Rh1 Ta5 [No. 123] by WC → formation energy -0.2 eV per atom